DFT results

LiTaO3 [R3c], LiNbO3-type structure, in compression along [0001], other stresses relaxed by DFT (r2SCAN) (remark: past the first instability in r2SCAN) => lowest normal-mode frequency of a small supercell at 14% compression strain (center-of-mass translations omitted, negative for an unstable mode) 1.76 THz, lowest normal-mode frequency of a small supercell at 16% compression strain (center-of-mass translations omitted, negative for an unstable mode) -0.88 THz, lowest normal-mode frequency of a small supercell at 18% compression strain (center-of-mass translations omitted, negative for an unstable mode) -2.18 THz, lowest normal-mode frequency of a small supercell at 20% compression strain (center-of-mass translations omitted, negative for an unstable mode) -2.22 THz, lowest normal-mode frequency of a small supercell at 29% compression strain (center-of-mass translations omitted, negative for an unstable mode) -3.56 THz